DFT results

When Co on B's site in zinc-blende BP (space group F-43m) (charge +1, 1 unpaired electron, no free-carrier scattering) is calculated with HSE06 (partly with r2SCAN force constants) + T-matrix and Boltzmann transport (remark: the same calculation in r2SCAN missed its lab check on dopants that give free carriers; leaves out scattering by the defect's spin or reorientation; rough, as it's largely extrapolated to long waves; rough, as its spin state depends on the k-points), the lattice thermal conductivity at 300 K (1e21 defects/cm³) is 26.1 W/(m K).
We ran transition-state theory on optB88-vdW//r2SCAN+rVV10 on the reaction HfCp2Me2 → C12H15Hf* + H* (by C-H scission; HfCp2Me2 = bis(cyclopentadienyl)dimethylhafnium) at a full inhibitor layer of pyridine (bound by pyridine → pyridine*; 2.5 per nm²) on clean (0001) facet of Ru (A = 1.57 nm², P = 10 Pa) (remark: not checked against measurements; assumes that the H is carried off; the inhibitors move aside, over an unknown barrier; with estimated vibrations) and found that its log10 of the net rate per site in s⁻¹, ignoring competing reactions (150 °C) is -13.1, its log10 of the net rate per site in s⁻¹, ignoring competing reactions (250 °C) is -11.3 and its log10 of the net rate per site in s⁻¹, ignoring competing reactions (350 °C) is -10.0.
We ran HSE06 hybrid DFT on Fe at the Zr position in m-ZrO2 (charge 0, spin 2, about C1 symmetry, nucleus: O with 1 Fe at 1.88 Å and 2 Zr at 2.10 Å, 1.88 Å from the atom with the most spin) (remark: the ground state is unsure) and found that its isotropic ¹⁷O hyperfine coupling a is -4.37 MHz, its axial ¹⁷O hyperfine coupling b (A∥ = a + 2b) is 4.32 MHz, its quadrupole coupling eQVzz/h of ¹⁷O is -6.10 MHz, its field-gradient asymmetry η is 0.22, its net spin on the atom (in its Voronoi cell) is -0.043 electrons and its net s spin on the atom (in its PAW sphere) is 0.001 electrons.
We ran RPBE on r2SCAN geometries on Ag diffusion via vacancies in cubic Al3Sc (space group Pm-3m, #221) (Al-site substitutional–vacancy pair, vacancy also on the Al site) (remark: not checked against measurements; activation energies built on it missed their lab check) and found that its migration barrier (in all three dimensions) is 0.94 eV and its top of the highest hop in which the guest moves (above the lowest guest-vacancy pair) is 0.90 eV.
When an unsupported 2-cation-layer (100) slab cleaved from ferroelectric o-Hf0.5Zr0.5O2 (Pca21) (P ∥ c, alternating Hf/Zr planes, 2 H2O(ads)/26 Å² on each face) is calculated with r2SCAN+rVV10 (remark: the same calculation in HSE06 missed its lab check; sensitive to the arrangement of H; the k-mesh can miss a band edge), the ionisation energy (from the bulk band edge, polarization's positive face) is 6.02 eV and the ionisation energy (from the bulk band edge, polarization's negative face) is 6.19 eV.
We ran r2SCAN + T-matrix on Fe at the B position in cubic BAs (charge state +1) (remark: not checked against measurements) and found that its resonant phonon-scattering frequency is 3.7 THz.
When the reaction N-AlEt2* + NH3 → N-AlEt(NH2)* + C2H6 (co-reactant's ligand exchange; following N-H* + AlEt3 → N-AlEt2* + C2H6; the grafted Al is bonded to one N and two NH2 of the surface) on NH2/NH-terminated β-Si3N4(0001) (6.0 NH2 nm⁻², 6.0 NH nm⁻²) (1.50 nm² supercell) is calculated with rev-vdW-DF2//r2SCAN+rVV10 (remark: r2SCAN+rVV10 missed its lab check on barriers; a higher saddle may lie on the way; a lower path may exist), the activation barrier (from the adsorbed state) is 1.64 eV, the transition-state energy (relative to the separated reactants) is 1.33 eV and the reverse barrier (from the adsorbed products) is 2.51 eV.
We ran ωB97X-D3(BJ) on gaseous ZrCpBr3⁺ (doublet, cation of: tribromo(cyclopentadienyl)zirconium) and found that its zero-point energy is 2.358 eV.